Calculations on U₂RuC₂ (space group #139) with r2SCAN yield a U-projected ⟨ω_ph⟩ of 120 cm^-1, a Ru-projected ⟨ω_ph⟩ of 130 cm^-1 and a C-projected ⟨ω_ph⟩ of 435 cm^-1.

Calculations on alpha-ZnP2 (space group P43212) with r2SCAN yield a Zn-projected ⟨ω_ph⟩ of 156 cm^-1 and a P-projected ⟨ω_ph⟩ of 320 cm^-1.

Calculations on YTeO₄F (space group #12) with r2SCAN yield an Y-projected ⟨ω_ph⟩ of 184 cm^-1, a Te-projected ⟨ω_ph⟩ of 237 cm^-1, an O-projected ⟨ω_ph⟩ of 414 cm^-1 and a F-projected ⟨ω_ph⟩ of 273 cm^-1.

With r2SCAN+U+rVV10, we obtain for FeCl3 (space group P312) a Fe-projected ⟨ω_ph⟩ of 187 cm^-1 and a Cl-projected ⟨ω_ph⟩ of 187 cm^-1.